Computed values

Q: What does r²SCAN-D4//ωB97X-D3(BJ) give for the gas-phase dissociative electron attachment e⁻ + AuMe(PMe3) → Au(PMe3) + CH3⁻ (remark: not checked against measurements)?
A: The 0 K thermochemical threshold energy is 3.18 eV.

Task: estimate the ωB97M-V//ωB97X-D3(BJ) result for the gas-phase dissociative electron attachment e⁻ + SiMe3(CF3) → SiMe2(CF3)⁻ + CH3 (remark: not checked against measurements).
Answer: 0 K thermochemical threshold energy 2.28 eV

Task: estimate the CCSD(T)//ωB97X-D3(BJ) result for the gas-phase dissociative ionization e⁻ + Ag(PF3) → Ag + PF3⁺ + 2 e⁻ (remark: not checked against measurements).
Answer: 0 K thermochemical threshold energy 11.38 eV

Task: estimate the CCSD(T)//ωB97X-D3(BJ) result for the polar dissociation of an isolated Se(SH)2 molecule to Se(SH)⁺ and SH⁻ by electron impact (remark: not checked against measurements; a ground state's spin is unsure).
Answer: 0 K thermochemical threshold energy 8.98 eV

Task: estimate the ωB97M-V//ωB97X-D3(BJ) result for the gas-phase electron–WO2H2 collision process yielding the W(O)H2⁺ fragment ion, a neutral O atom and 2 free electrons (remark: not checked against measurements).
Answer: 0 K thermochemical threshold energy 15.74 eV

Q: What does r²SCAN-D4//ωB97X-D3(BJ) give for the gas-phase electron–MnOBr2 collision process yielding the MnBr2⁺ fragment ion, a neutral O atom and 2 free electrons (remark: not checked against measurements)?
A: The 0 K thermochemical threshold energy is 13.37 eV.

Q: What does PBE0-D3(BJ)//ωB97X-D3(BJ) give for the process CoOI(g) + e⁻ → CoI(g) + O⁺(g) + 2e⁻ (remark: not checked against measurements)?
A: The 0 K thermochemical threshold energy is 17.88 eV.

Q: What does B2GP-PLYP-D3(BJ)//ωB97X-D3(BJ) give for the gas-phase dissociative electron attachment e⁻ + AsH2(OMe) → AsH2⁻ + OCH3 (remark: not checked against measurements)?
A: The 0 K thermochemical threshold energy is 1.70 eV.

Q: What does CCSD(T)//ωB97X-D3(BJ) give for the gas-phase electron–RuO2H collision process yielding the Ru(O)H⁺ fragment ion, a neutral O atom and 2 free electrons (remark: not checked against measurements; some of this molecule's thresholds have a large triples correction; a ground state's spin is unsure)?
A: The 0 K thermochemical threshold energy is 14.44 eV.

Q: What does ωB97M-V//ωB97X-D3(BJ) give for the gas-phase dissociative electron attachment e⁻ + HfCp2(OH) → HfCp2⁻ + OH (remark: not checked against measurements)?
A: The 0 K thermochemical threshold energy is 5.47 eV.

Task: estimate the PBE0-D3(BJ)//ωB97X-D3(BJ) result for the gas-phase electron–SbClBr2 collision process yielding the SbBr2⁺ fragment ion, a neutral Cl atom and 2 free electrons (remark: not checked against measurements).
Answer: 0 K thermochemical threshold energy 11.39 eV

Task: estimate the PBE0-D3(BJ)//ωB97X-D3(BJ) result for the gas-phase dissociative ionization e⁻ + BMe2(OtBu) → BMe2⁺ + OtBu + 2 e⁻ (remark: not checked against measurements).
Answer: 0 K thermochemical threshold energy 11.62 eV

Task: estimate the PBE0-D3(BJ)//ωB97X-D3(BJ) result for the gas-phase ion-pair formation e⁻ + BMe2(OH2) → BMe2⁻ + H2O⁺ + e⁻ (remark: not checked against measurements).
Answer: 0 K thermochemical threshold energy 12.74 eV

Task: estimate the B2GP-PLYP-D3(BJ)//ωB97X-D3(BJ) result for the gas-phase dissociative ionization e⁻ + PtO3 → PtO2 + O⁺ + 2 e⁻ (remark: not checked against measurements).
Answer: 0 K thermochemical threshold energy 15.71 eV

Q: What does PBE0-D3(BJ)//ωB97X-D3(BJ) give for the polar dissociation of an isolated ZrCl(OH)2 molecule to ZrCl(OH)⁺ and OH⁻ by electron impact (remark: not checked against measurements)?
A: The 0 K thermochemical threshold energy is 10.65 eV.

Q: What does B2GP-PLYP-D3(BJ)//ωB97X-D3(BJ) give for the gas-phase dissociative ionization e⁻ + Ru(MeCp)(NH2) → Ru(MeCp) + NH2⁺ + 2 e⁻ (remark: not checked against measurements)?
A: The 0 K thermochemical threshold energy is 15.15 eV.

Task: estimate the CCSD(T)//ωB97X-D3(BJ) result for the process GaClI2(g) + e⁻ → GaClI(g) + I⁺(g) + 2e⁻ (remark: not checked against measurements).
Answer: 0 K thermochemical threshold energy 13.08 eV

Q: What does r²SCAN-D4//ωB97X-D3(BJ) give for the gas-phase dissociative electron attachment e⁻ + BMe → B⁻ + CH3 (remark: not checked against measurements)?
A: The 0 K thermochemical threshold energy is 3.15 eV.

Q: What does ωB97M-V//ωB97X-D3(BJ) give for the gas-phase dissociative ionization e⁻ + Me2NNH2 → CH3NNH2 + CH3⁺ + 2 e⁻ (parent molecule: 1,1-dimethylhydrazine)?
A: The 0 K thermochemical threshold energy is 12.42 eV.

Q: What does ωB97M-V//ωB97X-D3(BJ) give for the dissociative attachment process e + Ta(O)H2 → H⁻ + Ta(O)H in the gas phase (remark: not checked against measurements; a ground state's spin is unsure)?
A: The 0 K thermochemical threshold energy is 2.56 eV.

Q: What does B2GP-PLYP-D3(BJ)//ωB97X-D3(BJ) give for the gas-phase dissociative electron attachment e⁻ + Hacac → CH3CCHC(O)CH3⁻ + OH (parent molecule: acetylacetone (enol)) (remark: not checked against measurements)?
A: The 0 K thermochemical threshold energy is 3.69 eV.

Q: What does PBE0-D3(BJ)//ωB97X-D3(BJ) give for the dissociative attachment process e + TiCl3I → Cl⁻ + TiCl2I in the gas phase (remark: not checked against measurements)?
A: The 0 K thermochemical threshold energy is 0.28 eV.

Task: estimate the B2GP-PLYP-D3(BJ)//ωB97X-D3(BJ) result for the gas-phase ion-pair formation e⁻ + SnH3(SMe) → SnH2(SMe)⁺ + H⁻ + e⁻ (remark: not checked against measurements).
Answer: 0 K thermochemical threshold energy 9.46 eV

Task: estimate the PBE0-D3(BJ)//ωB97X-D3(BJ) result for the gas-phase dissociative ionization e⁻ + MoCp2Cl2 → MoCpCl2⁺ + Cp + 2 e⁻ (remark: not checked against measurements).
Answer: 0 K thermochemical threshold energy 9.67 eV